According to hybrid DFT (HSE06), rhombohedral barium titanate in R3m (remark: doubtful: it includes the strain energy of another functional's geometry) has a formation enthalpy of -3.3 eV/atom. In experiments on BaTiO3 (P4mm), the formation enthalpy is -1659.8 kJ/mol, or -3.4405 eV/atom (298 K).

According to SCAN+rVV10, Zn3CdSn4As6Sb2 in P1 (remark: doubtful: it includes the strain energy of another functional's geometry) has a formation enthalpy of -0.1 eV/atom.

According to DFT (r2SCAN), Sb4Al3P6As in R3m has a formation enthalpy of -0.1 eV/atom.

According to PET-OMat-S (machine-learned potential), monoclinic ordered ZrNiSi₀.₇₅Ge₀.₂₅ in Pm has a formation enthalpy of -0.9 eV/atom.

According to vdW-DF, orthorhombic La-Pd-Pb compound LaPdPb₂ in Cmcm (remark: doubtful: it includes the strain energy of another functional's geometry) has a formation enthalpy of -0.4 eV/atom.

At the MS-B86bl level, cubic Co-Rh-Al compound Co₃RhAl₄ in Im3̄m shows a formation enthalpy of -0.8 eV/atom.

According to PET-OMat-S (machine-learned potential), monoclinic Cr₅NiS₈ (chromium nickel sulfide) in P2/m has a formation enthalpy of -0.6 eV/atom.

According to DFT (r2SCAN), a two-dimensional crystal of ordered WSSe₀.₅Te₀.₅ has a formation enthalpy of -0.6 eV/atom.

According to hybrid DFT (HSE06), trigonal Ta₃TiW₂C₃ (tantalum titanium tungsten carbide) in P3m1 has a formation enthalpy of -0.6 eV/atom.

According to DFT (r2SCAN), orthorhombic Ba-Zn-Hg-Ga compound BaZnHgGa₂ in Imm2 has a formation enthalpy of -0.4 eV/atom.

According to hybrid DFT (HSE06), rhombohedral Sr₄Se₃ (strontium selenide) in R3̄m has a formation enthalpy of -1.9 eV/atom.

At the RPA@r2SCAN level, orthorhombic tantalum disulfide in Fmm2 (initial space group Cmm2) shows a formation enthalpy of -1.2 eV/atom. Experiment gives TaS2 (hexagonal) a formation enthalpy of -354 kJ/mol (298 K).